DFT results

## Cu3AsSe2 in P-6m2, #187
DFT-r2SCAN results
net magnetization: 0.00 Bohr magnetons per atom

## TlGa9(OH)10F20 in P-1, #2
DFT-r2SCAN results
net magnetization: 0.00 Bohr magnetons per atom

## La3SmInBiAs3 in P4/nmm, #129
DFT-r2SCAN results
remark: 4f moments left out
net magnetization: 0.00 Bohr magnetons per atom

## Ca3Y2Si3O12 in I41/acd
DFT-r2SCAN results
net magnetization: 0.00 Bohr magnetons per atom